DFT results

We ran r²SCAN on r²SCAN+rVV10 geometries on a surface Ir atom (bonded to 9 Ir, and to F of the adsorbate; level with the adsorbate-free surface's top heavy atom; one of 2 alike) beside intact adsorbed TaF5 on bare Ir(111) (coverage 0.98 per nm²) and found that its Bader charge of Ir (ground state) is 0.14 e and its Bader charge of Ir (with the core hole, counting its charge) is -0.02 e.
When gaseous MgCp(SiH3) (name: (cyclopentadienyl)(silyl)magnesium) is calculated with ωB97X-D3(BJ), the zero-point energy is 2.964 eV.
We ran DFT (r2SCAN) on a Mg atom occupying a Si lattice site next to an interstitial F atom in 4H-carborundum [No. 186] (4H polytype, charge 0, Cs symmetry, local vibrational mode: the 6th highest of 6, in a phonon gap) (remark: its lab check passed, but had no case like this) and found that its isotope shift of the harmonic wavenumber (²⁶Mg in place of ²⁴Mg at the defect's Mg) is -6.3 cm-1 and its isotope shift of the harmonic wavenumber (¹³C in place of ¹²C at a C 1.45 Å from the defect's F) is -7.8 cm-1.
We ran RPBE//rev-vdW-DF2 on the reaction NiCp(NO)* → Ni(Cp)* + NO* on Al/Ni-terminated NiAl(110) precovered with 10.7 H per nm² (0.94 nm² cell) (remark: the barrier may be too high, as the path starts above the reactants' lowest state; the layer rearranges into a higher form than its reference, and a lower one may exist) and found that its energy of the transition state relative to the gas-phase reactant is 0.79 eV and its energy of the transition state less that on the clean surface, both relative to the gas is 0.70 eV.
We ran r²SCAN on HSE06 geometries on a Co atom occupying a La lattice site in hexagonal lanthanum sesquioxide (charge -1, spin 3/2, about C3v symmetry, nucleus: O with 1 Co at 2.00 Å and 3 La at 2.43 to 2.49 Å, 2.0 Å from the atom with the most spin, mean of 3 alike) (remark: in a test radical the isotropic part was over 25% off the all-electron value) and found that its isotropic ¹⁷O hyperfine coupling a is -10.5 MHz and its axial ¹⁷O hyperfine coupling b (A∥ = a + 2b) is 2.23 MHz.
We ran ωB97M-V//ωB97X-D3(BJ) on the gas-phase dissociation Co(CO)(NO)(NCMe)⁻ (rearranged) → Co(CO)(NCMe)⁻ (rearranged) + NO (NCMe: acetonitrile) (remark: not checked against measurements; the double hybrid and the other functionals disagree; the ion may have a lower form; spin-contaminated; a ground state's spin is unsure) and found that its dissociation energy at 0 K is 1.93 eV.
We ran r²SCAN on HSE06 geometries on an Au substitutional next to an In substitutional in diamond cubic elemental silicon [No. 227] (charge +1, spin 1/2, about Cs symmetry) and found that its net spin on all the Au atoms is 0.13 electrons, its net spin on all the In atoms is 0.01 electrons and its net spin on all the Si atoms is 0.86 electrons.
When a surface Hf atom (bonded to 6 O; 1.7 Å below the adsorbate-free surface's top heavy atom) beside intact adsorbed hexafluoroacetylacetone (enol) on aminated (001)-oriented monoclinic HfO₂ with surface densities of 3.8 nm⁻² for bridging NH₂ and 3.8 nm⁻² for bridging OH (coverage 0.95 per nm²) is calculated with r²SCAN+rVV10 (remark: the surface is metastable, as it has a lower form; at best metastable, as a reacted form is lower; a bond of the surface opens), the shortest bond length Hf-O is 1.99 Å and the longest bond length Hf-O is 2.21 Å.